Compound	Space group	Theory	Calculated fundamental gap including spin–orbit effects [eV]
La6 S2 Sb1 Te3	C2/m, monoclinic	r²SCAN+rVV10	0.00
Ag1 Te5 Y6	C2/m, monoclinic	r²SCAN+rVV10	0.00
YCu6Au6	Immm	r2SCAN meta-GGA	0.00
Mo3 S4 Se2 Te2 W1	P3m1, trigonal	HSE06 hybrid DFT	0.00
Ba2CuAuP2	P-6m2	HSE06 hybrid DFT	0.00
O6 Rh1 Sb2	P4₂/mnm, tetragonal	HSE06 hybrid DFT	0.00
HfTi2	Cmcm	r2SCAN meta-GGA	0.00
Al1 Pd5 Sb1	P4/mmm, tetragonal	HSE06 hybrid DFT	0.00
tin ditelluride (SnTe₂)	Pbca, orthorhombic	HSE06 hybrid DFT	0.00
TiPtZn	P-3m1	r2SCAN meta-GGA	0.00
Mg2 Pd2 Sn2 Sr1	R3̄m, rhombohedral	r2SCAN meta-GGA	0.00
I8 Mn2 Pb1 Rb1	P3̄, trigonal	r²SCAN+U+rVV10	0.00
Bi7Ir3O18	Cm	r2SCAN meta-GGA	0.00
Au6 Ca1 Sn4 Sr3	R3̄m, rhombohedral	r2SCAN meta-GGA	0.00
Ni8 W1	I4/mmm, tetragonal	r2SCAN meta-GGA	0.00
Bi1 Se6 Sn3	P2₁/m, monoclinic	r²SCAN+rVV10	0.00
In4Bi3	R-3	r²SCAN+rVV10	0.00
SrMo6Te8	R-3	HSE06 hybrid DFT	0.00
Ti3TaNb	C2/m	r2SCAN meta-GGA	0.00
Bi1 Co6 Y12	Im3̄, cubic	r2SCAN meta-GGA	0.00
Al1 Ba2 Sn4 Zn3	P4̄m2, tetragonal	r2SCAN meta-GGA	0.00
Ga2 In3 Sn3	Immm, orthorhombic	r2SCAN meta-GGA	0.00
Zr10MoBi5	I422	r2SCAN meta-GGA	0.00
P2 S3 Te1 Y6	C2/m, monoclinic	HSE06 hybrid DFT	0.00